{"formula": "SiCH3 adsorbed on Si-terminated CoSi2(111)", "xc": "rev-vdW-DF2", "remark": "this method missed its lab check", "E_f [CH4(g)/SiH4(g)/H2(g) reference] [eV]": -0.54}